Calculated properties

- tetragonal Zn4PtMg5 (space group P4/mmm), Pt(Zn)^{×} (8-fold site), supercell size: 40 atoms, reference: pure elements: PBEsol (remark: doubtful) E_f -1.71 eV
- Li2Sn2Se3 (space group P-1), Pb substituting for Sn, 1 in 10: r2SCAN (remark: doubtful: the cells may differ in a second way, such as a distortion that only some of them made, so their differences needn't come from the stated change) a 4.349 Å, b-axis lattice constant 6.737 Å, lattice parameter c 7.105 Å, volumetric strain based on volume per atom 1.312 %
- orthorhombic AlAuCaSr (space group Amm2), v(Ca)^{×}, supercell size: 24 atoms, reference: pure elements: PBEsol E_f 1.91 eV
- V6WSi (space group Pm-3), neutral V vacancy, 32-atom cell: HSE06 DOS near EF (about ±0.4 eV) 0.664 states/eV per atom
- CaV2O5 (space group Pmmn), S substituting for O (next to 1 V), 1 in 20: r²SCAN+rVV10 (remark: not the ground state) substitution energy E_sub 3.17 eV
- orthorhombic Al6Fe5 (space group Immm): PBEsol+SOC computed energy gap 0.00 eV
- tetragonal CuBO2 (space group I-42d): HSE06 cell volume per atom 8.0 Å³/atom
- hexagonal GaMo4GeC2 (space group P-6m2): PET-OMAD-S (machine-learned potential) C44 124.2 GPa, νH 0.315, longitudinal wave speed cL in a polycrystal 5.866 km/s, transverse sound velocity vt of the polycrystalline aggregate 3.046 km/s, Debye characteristic temperature from elastic data 431.3 K
- SrZn, (001) film, about 12 Å thick: PBEsol work function φ 2.80 eV
- NiAuIn2 (space group P-3m1), (10-10) surface, 3.6 Å film: HSE06 computed energy gap 0.00 eV
- NbSe2I2, sheet: HSE06 computed widest gap in the density of states around EF 2.087 eV, computed energy gap between occupied and unoccupied states 2.087 eV
- monoclinic GaMg2Ba2 (space group C2/c): HISS DOS near EF (about ±0.2 eV) 0.493 states/eV per atom
- Cu2HgSnTe4 (space group I-42m), Au substituting for Sn, 1 in 4: r2SCAN substitution energy E_sub 1.00 eV
- tetragonal Zn2Pt3V (space group P4/mmm), (110) slab, t_film = 7.8 Å: LDA DOS near EF (about ±0.2 eV) 0.766 states/eV per atom
- TiCoNiZn (space group I-4m2), Mn substituting for Co, 1 in 8: r2SCAN a 3.947 Å, lattice parameter c 6.205 Å, average distance from the impurity site to the 12 nearest atoms 2.609 Å, volumetric strain based on volume per atom 0.306 %
- triclinic SiO2 (space group P1), v(O)^{×} (site 7 of 8), 24-atom supercell: HISS computed widest gap in the density of states around EF 7.107 eV, computed energy gap between occupied and unoccupied states 7.107 eV [experimental value: undoped SiO2 (quartz, P3121): band gap 9.0 eV (approximate)]
- rhombohedral Mg2SeTe (space group R-3m): r2SCAN ΔHf -1.19 eV per atom
- monoclinic BiY6Se5 (space group C2/m), Cl(Se) (site 2 of 3), on 1 of 15 sublattice sites: PBEsol DOS near EF (about ±0.4 eV) 0.465 states/eV per atom
- rhombohedral GaZn3La4 (space group R-3m): r2SCAN a 5.312 Å, lattice parameter c 26.06 Å, mass density 6.426 g/cm³, average nearest-neighbour interatomic distance 3.235 Å, mean separation ⟨d⟩ between lanthanum and its 8 closest neighbors 3.255 Å
- monoclinic ScYTe3 (space group P2_1/m): PBEsol ΔHf -1.29 eV per atom
- orthorhombic Zn3Pt2Pd2Mn (space group Pmmm): r²SCAN+SOC computed energy gap 0.00 eV
- ZrTi4Co (space group P4/mmm), (101) surface, 11.4 Å film: r2SCAN surface formation energy 2.14 J/m^2
- orthorhombic GaCdNO (space group Pca2_1): LAK (remark: doubtful: it includes the strain energy of another functional's geometry) ΔHf -1.02 eV per atom
- SnAt2, sheet: HSE06 ionization potential 5.99 eV
- orthorhombic HHgOF (space group P2_12_12_1), Zn(Hg), on 1 of 8 sublattice sites: rev-vdW-DF2 (remark: doubtful: it includes the strain energy of another functional's geometry) substitution energy E_sub -2.37 eV
- ZnSiO3 ilmenite, Te(Si), on 1 of 8 sublattice sites: DD-r²SCANH computed widest gap in the density of states around EF 4.901 eV, computed energy gap between occupied and unoccupied states 4.901 eV
- La2Au4AgGe3 (space group P-4m2), neutral Ag-on-Au antisite (site 3 of 3), 30-atom cell, from the pure elements: r2SCAN E_f 0.71 eV
- Ca3Ir2Ge4 (space group C2/m), (010) surface, 8.6 Å film: vdW-DF3-opt2 DOS near EF (about ±0.2 eV) 0.457 states/eV per atom
- trigonal CrMoC (space group P3m1), (11-20) slab, t_film = 4.4 Å: TASK DOS near EF (about ±0.2 eV) 0.853 states/eV per atom
- hexagonal InSc4C2S (space group P-6m2): PBEsol computed energy gap 0.00 eV
- Sr3TaTi2O9 (space group P-3m1), neutral Ta-on-Ti antisite, 45-atom cell: HSE06 DOS near EF (about ±0.4 eV) 0.180 states/eV per atom
- Cu7Al3 (space group C2/m), (110) surface, 14.3 Å film: PET-OMat-S (machine-learned potential) (remark: doubtful: the cells may differ in a second way, such as a distortion that only some of them made, so their differences needn't come from the stated change) surface formation energy 1.59 J/m^2